First-principles data

r2SCAN-D4/SMD//B3LYP-D4 with no outer waters run on aqueous conversion of [Zn(C6H6O7)(H2O)3] (octahedral, singlet, ligand bound by 1 alcohol OH and 2 carboxyl O, protonated at carboxyl O and coordinated alcohol O) to [Zn(C6H6O7)(H2O)5] (octahedral, singlet, ligand bound by 1 carboxyl O, protonated at alcohol O and carboxyl O), balanced by liquid water; ligand, in any protonation state: citrate (remark: not checked against measurements) finished: standard Gibbs energy change at 25 °C = -0.9 kJ/mol
r²SCAN run on O vacancy occupied by a single H atom in amorphous In-Ga-Zn-O (In:Ga:Zn = 2:3:1) (remark: a learned potential made the glass; not checked against measurements; leaves out levels buried in the valence band; some of its traps are shallow in r2SCAN, and may ionise in a larger cell) finished: standard deviation over sites of the filled Kohn-Sham defect level (charge -1) = 0.34 eV